We ran r²SCAN on Sc replacing Y in AlB2-type YB2 (on 1 of 8 sublattice sites) and found that its D(E) averaged from about 0.4 eV below to about 0.4 eV above EF is 0.290 states/eV per atom.

When the (001) surface plane of NiH [Fm-3m] (t_film = 9.3 Å) is calculated with WC (remark: doubtful), the D(E) averaged from about 0.2 eV below to about 0.2 eV above EF is 0.535 states/eV per atom.